Simulation summary

GGA-PBEsol run on Mn2Fe3Co2, (110) film, about 11 Å thick (on the ordered crystal's own axes), with Pt for the outermost Co (remark: doubtful: the cells may be in different spin or electronic states, so their differences needn't come from the stated change) finished: work function Φ = 4.9 eV
SG4 run on TiCuSb(001) slab (I4/mmm, no. 139), 13.4 Å film finished: work function Φ = 3.6 eV
GGA-PBEsol run on BaAu2AgGa(100) slab (I-4m2, no. 119), 6.7 Å film finished: work function Φ = 3.6 eV
HSE06 run on Cu5Al (P-62m), (10-10) surface, 15.3 Å film finished: work function Φ = 4.2 eV
BEEF-vdW run on TiCo3Al2 (Cmmm), (010) surface, 6.1 Å film finished: work function Φ = 4.9 eV
r2SCAN+rVV10 run on Sc3Co2Pd(110) slab (P4/mmm, no. 123), 4.4 Å film finished: work function Φ = 3.6 eV
r²SCAN run on YNi2SiP (I4mm), (100) surface, 5.8 Å film finished: work function Φ = 4.2 eV
r2SCAN+rVV10 run on Nb2O2F3(001) slab (C2/c, no. 15), 13.4 Å film finished: work function Φ = 4.1 eV